DFT results

Formula; Case; Functional; Remark; Result
S_Si at the 7-fold CoSi2/Si(001) interface; 1.69·10¹⁴ at./cm²; HSE06; "another sort of site lies lower; the contact is strongly strained; a lone dopant may differ; an idealized interface; the same calculation in r2SCAN failed its lab check"; "energy relative to the main interface site (in place of Si, in the interior of Si) 1.35 eV; energy relative to the main interface site (in place of Si, in the third atomic layer of Si) 0.38 eV; energy relative to the main interface site (in place of Si, in the first atomic layer of Si) 0.00 eV; energy relative to the main interface site (as an interstitial, in the interface) -0.33 eV; energy relative to the main interface site (in place of Si, in the interior of CoSi2) 0.49 eV"
Mn_Al or Mn_Ga at the Al0.25Ga0.75N/GaN(0001) interface; 2.85·10¹⁴ at./cm²; r²SCAN; -; "energy relative to the main interface site (in place of Ga, in the interior of GaN) 0.01 eV; energy relative to the main interface site (in place of Ga, in the fifth atomic layer of GaN) 0.01 eV; energy relative to the main interface site (in place of Ga, in the third atomic layer of GaN) 0.01 eV; energy relative to the main interface site (in place of Ga, in the first atomic layer of GaN) 0.00 eV; energy relative to the main interface site (in place of Al, in the second atomic layer of Al0.25Ga0.75N) 0.03 eV; energy relative to the main interface site (in place of Al, in the interior of Al0.25Ga0.75N) 0.04 eV"
Se-doped TiSi(101)/Si(001) interface (Se on Si site); 1.69·10¹⁴ at./cm²; r²SCAN; "a nearly equal site gives another shift; an idealized interface; this method failed its lab check"; "energy relative to the main interface site (in place of Si, in the second atomic layer of TiSi) 0.20 eV; energy relative to the main interface site (in place of Si, in the interior of TiSi) 0.61 eV"
Ge in place of Al or Ga at the interface of Al0.5Ga0.5As on GaAs(001); 1.56×10¹⁴ per cm²; r²SCAN; -; "energy relative to the main interface site (in place of Al, in the interior of Al0.5Ga0.5As) 0.08 eV; energy relative to the main interface site (in place of Ga, in the interior of Al0.5Ga0.5As) -0.02 eV"
zinc impurity on the gallium site at the Al(001)/GaAs(001) interface, arsenic-terminated; 1.56·10¹⁴ at./cm²; r²SCAN; "an idealized interface; this method failed its lab check on Si and Ge"; "energy relative to the main interface site (in place of Ga, in the interior of GaAs) 0.43 eV; energy relative to the main interface site (in place of Ga, in the sixth atomic layer of GaAs) 0.31 eV; energy relative to the main interface site (in place of Ga, in the fourth atomic layer of GaAs) 0.19 eV; energy relative to the main interface site (in place of Ga, in the second atomic layer of GaAs) 0.00 eV"
substitutional Zn on Ge or Si sites at the Si0.75Ge0.25/Si(001) interface; 1.69·10¹⁴ at./cm²; r²SCAN; the alloy is an ordered stand-in; "energy relative to the main interface site (in place of Si, in the second atomic layer of Si0.75Ge0.25) 0.00 eV; energy relative to the main interface site (in place of Si, in the interior of Si0.75Ge0.25) -0.04 eV"
P in place of Ge or Si at the interface of NiSi0.5Ge0.5(010) on Si0.5Ge0.5(001); 1.62×10¹⁴ per cm²; HSE06; "an idealized interface; the same calculation in r2SCAN failed its lab check"; "energy relative to the main interface site (in place of Ge, in the interior of Si0.5Ge0.5) 1.07 eV; energy relative to the main interface site (in place of Si, in the third atomic layer of Si0.5Ge0.5) 0.46 eV; energy relative to the main interface site (in place of Ge, in the second atomic layer of NiSi0.5Ge0.5) 0.00 eV; energy relative to the main interface site (in place of Ge, in the interior of NiSi0.5Ge0.5) 0.32 eV"
Sb substituting for Si at the SiO2/4H-SiC(0001) interface; 1.74·10¹⁴ at./cm²; HSE06; "energies inside the oxide are probably several eV too high; an idealized interface; this method failed its lab check"; "energy relative to the main interface site (in place of Si, in the interior of 4H-SiC) 0.96 eV; energy relative to the main interface site (in place of Si, in the first atomic layer of 4H-SiC) 0.00 eV; energy relative to the main interface site (in place of Si, in the interior of SiO2) 2.59 eV"
oxygen in an interstitial site at the interface of a NiSi2(111) film on Si(111) with type-A orientation; 1.95·10¹⁴ at./cm²; r²SCAN; "an idealized interface; this method failed its lab check"; "energy relative to the main interface site (as an interstitial, in the interior of Si) -0.07 eV; energy relative to the main interface site (as an interstitial, in the interface) 0.00 eV; energy relative to the main interface site (as an interstitial, in the interior of NiSi2) 1.45 eV"
Ge substituting for In at the TiN(001)/InP(001) interface; 1.43·10¹⁴ at./cm²; r²SCAN; "a nearly equal site gives another shift; an idealized interface; this method failed its lab check on Si and Ge"; "energy relative to the main interface site (in place of In, in the interior of InP) 0.42 eV; energy relative to the main interface site (in place of In, in the sixth atomic layer of InP) 0.34 eV; energy relative to the main interface site (in place of In, in the fourth atomic layer of InP) 0.03 eV; energy relative to the main interface site (in place of In, in the interface) 1.04 eV; energy relative to the main interface site (in place of In, in the second atomic layer of InP) 0.00 eV"
arsenic impurity on the Si site at an abrupt Si(110)/SiO2 interface; 1.59·10¹⁴ at./cm²; r²SCAN; "a nearly equal site gives another shift; energies inside the oxide are probably several eV too high; an idealized interface; this method failed its lab check"; "energy relative to the main interface site (in place of Si, in the interior of Si) -0.02 eV; energy relative to the main interface site (in place of Si, in the fifth atomic layer of Si) 0.00 eV; energy relative to the main interface site (in place of Si, in the third atomic layer of Si) 0.09 eV; energy relative to the main interface site (in place of Si, in the second atomic layer of Si) 0.00 eV; energy relative to the main interface site (in place of Si, in the first atomic layer of Si) 1.24 eV; energy relative to the main interface site (in place of Si, in the interior of SiO2) 6.31 eV"
As in place of Si at the interface of PtSi(001) on Si(001); 0.84×10¹⁴ per cm²; r²SCAN; "a nearly equal site gives another shift; an idealized interface; this method failed its lab check"; "energy relative to the main interface site (in place of Si, in the interior of Si) 0.82 eV; energy relative to the main interface site (in place of Si, in the seventh atomic layer of Si) 0.61 eV; energy relative to the main interface site (in place of Si, in the third atomic layer of Si) 0.21 eV; energy relative to the main interface site (in place of Si, in the second atomic layer of Si) 0.01 eV; energy relative to the main interface site (in place of Si, in the first atomic layer of Si) 0.00 eV; energy relative to the main interface site (in place of Si, in the interior of PtSi) 1.74 eV"
S_Ge or S_Si substitutional defect at the NiSi0.5Ge0.5(10-1)/Si0.5Ge0.5(111) interface; 1.88·10¹⁴ at./cm²; r²SCAN; "another sort of site lies lower; an idealized interface; this method failed its lab check"; "energy relative to the main interface site (as an interstitial, in the interior of Si0.5Ge0.5) 2.53 eV; energy relative to the main interface site (in place of Ge, in the interior of Si0.5Ge0.5) 2.93 eV; energy relative to the main interface site (in place of Ge, in the third atomic layer of Si0.5Ge0.5) 2.24 eV; energy relative to the main interface site (in place of Ge, in the first atomic layer of Si0.5Ge0.5) 1.76 eV; energy relative to the main interface site (in place of Si, in the interface) 0.81 eV; energy relative to the main interface site (in place of Ge, in the first atomic layer of NiSi0.5Ge0.5) 0.00 eV"
Bi-doped Ti5Si3(0001)/Si(111) interface (Bi on Si site); 1.95·10¹⁴ at./cm²; r²SCAN; "a nearly equal site gives another shift; the contact is strongly strained; an idealized interface; this method failed its lab check"; "energy relative to the main interface site (in place of Si, in the interior of Si) 1.24 eV; energy relative to the main interface site (in place of Si, in the sixth atomic layer of Si) 1.05 eV; energy relative to the main interface site (in place of Si, in the third atomic layer of Si) 0.43 eV; energy relative to the main interface site (in place of Si, in the second atomic layer of Si) 0.00 eV; energy relative to the main interface site (in place of Si, in the first atomic layer of Si) 0.02 eV; energy relative to the main interface site (in place of Ti, in the interior of Ti5Si3) 1.17 eV"
B-doped Er3Si5(11-21)/Si(001) interface (B on Si site); 1.69·10¹⁴ at./cm²; HSE06; "another sort of site lies lower; a lone dopant may differ; an idealized interface; the same calculation in r2SCAN failed its lab check"; "energy relative to the main interface site (in place of Si, in the interior of Si) 0.87 eV; energy relative to the main interface site (in place of Si, in the third atomic layer of Si) 0.42 eV; energy relative to the main interface site (in place of Si, in the second atomic layer of Er3Si5) 0.14 eV; energy relative to the main interface site (in place of Si, in the third atomic layer of Er3Si5) 0.00 eV; energy relative to the main interface site (in place of Si, in the interior of Er3Si5) 0.03 eV"
carbon replacing silicon at the interface between NiSi(001) and Si(001); 1.12·10¹⁴ at./cm²; HSE06; "another sort of site lies lower; the contact is strongly strained; an idealized interface; the same calculation in r2SCAN failed its lab check"; "energy relative to the main interface site (in place of Si, in the interior of Si) 1.02 eV; energy relative to the main interface site (in place of Si, in the third atomic layer of Si) 0.51 eV; energy relative to the main interface site (in place of Si, in the second atomic layer of Si) 0.00 eV; energy relative to the main interface site (in place of Si, in the interior of NiSi) 3.53 eV"
C-doped PdSi(001)/Si(111) interface (C on Si site); 1.3·10¹⁴ at./cm²; HSE06; "another sort of site lies lower; an idealized interface; the same calculation in r2SCAN failed its lab check"; "energy relative to the main interface site (in place of Si, in the interior of Si) 0.49 eV; energy relative to the main interface site (in place of Si, in the third atomic layer of Si) 0.18 eV; energy relative to the main interface site (in place of Si, in the second atomic layer of Si) 0.00 eV; energy relative to the main interface site (in place of Si, in the first atomic layer of Si) 0.10 eV; energy relative to the main interface site (in place of Pd, in the second atomic layer of PdSi) -0.14 eV; energy relative to the main interface site (in place of Si, in the interior of PdSi) 2.44 eV"
O interstitial at the C49-TiSi2(010)/Si(001) interface; 1.69·10¹⁴ at./cm²; r²SCAN; "another sort of site lies lower; the contact is strongly strained; an idealized interface; this method failed its lab check"; "energy relative to the main interface site (as an interstitial, in the interior of Si) 0.92 eV; energy relative to the main interface site (as an interstitial, in the interface) 0.00 eV; energy relative to the main interface site (in place of Si, in the first atomic layer of C49-TiSi2) 0.06 eV; energy relative to the main interface site (in place of Si, in the interior of C49-TiSi2) 2.35 eV; energy relative to the main interface site (as an interstitial, in the interior of C49-TiSi2) 3.28 eV"
In_Ge at the GaAs/Ge(110) heterointerface; 1.46·10¹⁴ at./cm²; HSE06; -; "energy relative to the main interface site (in place of Ge, in the interior of Ge) 0.18 eV; energy relative to the main interface site (in place of Ge, in the first atomic layer of Ge) 0.00 eV"
Zr in place of Ti at the interface of C54-TiSi2(111) on Si(001); 1.12×10¹⁴ per cm²; r²SCAN; "an idealized interface; this method failed its lab check"; "energy relative to the main interface site (as an interstitial, in the interior of Si) 4.08 eV; energy relative to the main interface site (in place of Ti, in the second atomic layer of C54-TiSi2) 0.00 eV; energy relative to the main interface site (in place of Ti, in the third atomic layer of C54-TiSi2) 0.35 eV; energy relative to the main interface site (in place of Ti, in the interior of C54-TiSi2) 0.77 eV"
indium replacing silicon at the interface between type-A NiSi2(111) and Si(111); 1.95·10¹⁴ at./cm²; r²SCAN; "an idealized interface; this method failed its lab check"; "energy relative to the main interface site (in place of Si, in the interior of Si) 0.77 eV; energy relative to the main interface site (in place of Si, in the sixth atomic layer of Si) 0.76 eV; energy relative to the main interface site (in place of Si, in the third atomic layer of Si) 0.71 eV; energy relative to the main interface site (in place of Si, in the first atomic layer of Si) 0.68 eV; energy relative to the main interface site (in place of Si, in the first atomic layer of NiSi2) 0.00 eV; energy relative to the main interface site (in place of Si, in the third atomic layer of NiSi2) 0.53 eV"
Au(001) contact on InP(001) with P replaced by Te at the interface; 1.43·10¹⁴ at./cm²; HSE06; "a lone dopant may differ; an idealized interface; the same calculation in r2SCAN failed its lab check on Si and Ge"; "energy relative to the main interface site (in place of P, in the interior of InP) 0.89 eV; energy relative to the main interface site (in place of P, in the fourth atomic layer of InP) 0.32 eV; energy relative to the main interface site (in place of P, in the second atomic layer of InP) 0.00 eV"
Ge-doped Ti5Si3(0001)/Si(111) interface (Ge on Si site); 1.95·10¹⁴ at./cm²; r²SCAN; "another sort of site lies lower; the contact is strongly strained; an idealized interface; this method failed its lab check"; "energy relative to the main interface site (in place of Si, in the interior of Si) 0.10 eV; energy relative to the main interface site (in place of Si, in the sixth atomic layer of Si) 0.09 eV; energy relative to the main interface site (in place of Si, in the third atomic layer of Si) 0.08 eV; energy relative to the main interface site (in place of Si, in the second atomic layer of Si) 0.00 eV; energy relative to the main interface site (in place of Si, in the first atomic layer of Si) 0.08 eV; energy relative to the main interface site (as an interstitial, in the interface) -0.31 eV"
F as an interstitial at the interface of Al0.25Ga0.75As on GaAs(001); 1.56×10¹⁴ per cm²; HSE06; -; "energy relative to the main interface site (as an interstitial, in the interior of GaAs) 0.62 eV; energy relative to the main interface site (as an interstitial, in the interface) 0.00 eV; energy relative to the main interface site (as an interstitial, in the interior of Al0.25Ga0.75As) 0.03 eV"
Sc in place of Mo at the interface of MoSi2(110) on Si(001); 1.12×10¹⁴ per cm²; HSE06; "another sort of site lies lower; a nearly equal site gives another shift; an idealized interface; the same calculation in r2SCAN failed its lab check"; "energy relative to the main interface site (in place of Si, in the first atomic layer of MoSi2) -1.39 eV; energy relative to the main interface site (in place of Mo, in the second atomic layer of MoSi2) 0.00 eV; energy relative to the main interface site (in place of Mo, in the interior of MoSi2) 1.28 eV"
Mg in place of In at the interface of Au(001) on InP(001); 1.43×10¹⁴ per cm²; r²SCAN; "a lone dopant may differ; an idealized interface; this method failed its lab check on Si and Ge"; "energy relative to the main interface site (in place of In, in the interior of InP) 0.75 eV; energy relative to the main interface site (in place of In, in the seventh atomic layer of InP) 0.59 eV; energy relative to the main interface site (in place of In, in the third atomic layer of InP) 0.20 eV; energy relative to the main interface site (in place of In, in the first atomic layer of InP) 0.00 eV"
Ga-doped PdGe(001)/Ge(111) interface (Ga on Ge site); 1.2·10¹⁴ at./cm²; r²SCAN; "an idealized interface; this method failed its lab check"; energy relative to the main interface site (in place of Ge, in the interior of PdGe) 0.13 eV
Cu interstitial at the interface between GaAs and the Ge(001) substrate; 1.55·10¹⁴ at./cm²; HSE06; another sort of site lies lower; "energy relative to the main interface site (as an interstitial, in the interior of Ge) 0.09 eV; energy relative to the main interface site (as an interstitial, in the interface) 0.00 eV; energy relative to the main interface site (in place of Ge, in the first atomic layer of Ge) -0.31 eV; energy relative to the main interface site (as an interstitial, in the interior of GaAs) 0.33 eV"
Ga-doped PtGe2(100)/Ge(001) interface (Ga on Ge site); 1.55·10¹⁴ at./cm²; HSE06; "the contact is strongly strained; an idealized interface; the same calculation in r2SCAN failed its lab check"; "energy relative to the main interface site (in place of Ge, in the interior of Ge) 0.78 eV; energy relative to the main interface site (in place of Ge, in the third atomic layer of Ge) 0.81 eV; energy relative to the main interface site (in place of Ge, in the first atomic layer of PtGe2) 0.00 eV; energy relative to the main interface site (in place of Ge, in the interior of PtGe2) 0.19 eV"
substitutional Al on the Si site at the TiN(111)/4H-SiC(0001) interface; 3.05·10¹⁴ at./cm²; HSE06; "an idealized interface; the same calculation in r2SCAN failed its lab check on Si and Ge"; "energy relative to the main interface site (in place of Si, in the interior of 4H-SiC) 0.82 eV; energy relative to the main interface site (in place of Si, in the third atomic layer of 4H-SiC) 0.53 eV; energy relative to the main interface site (in place of Si, in the first atomic layer of 4H-SiC) 0.00 eV"
Pt(001) contact on GaAs(001) with Ga replaced by Sn at the interface; 1.56·10¹⁴ at./cm²; r²SCAN; "a lone dopant may differ; an idealized interface; this method failed its lab check on Si and Ge"; "energy relative to the main interface site (in place of Ga, in the interior of GaAs) 1.42 eV; energy relative to the main interface site (in place of Ga, in the seventh atomic layer of GaAs) 1.06 eV; energy relative to the main interface site (in place of Ga, in the third atomic layer of GaAs) 0.47 eV; energy relative to the main interface site (in place of Ga, in the first atomic layer of GaAs) 0.00 eV"
Sc_Ga or Sc_In at the In0.5Ga0.5As/InP(001) interface; 1.43·10¹⁴ at./cm²; HSE06; -; "energy relative to the main interface site (in place of In, in the interior of InP) 0.01 eV; energy relative to the main interface site (in place of In, in the third atomic layer of InP) 0.00 eV; energy relative to the main interface site (in place of Ga, in the interior of In0.5Ga0.5As) 0.22 eV"